Computed values

crystal	space group	case	theory	total energy per atom referenced to zero strain [meV atom⁻¹]	average in-plane stress (tensile positive) [GPa]
CaCdZnS₃	P3m1, no. 156	+2% biaxial strain in the (0001) plane, other dimensions held	PET-OMat-S (machine-learned potential)	6.519	1.951
Ca₃WO₆	R3̄, no. 148	+2% biaxial strain in the (0001) plane	r2SCAN	6.099	3.627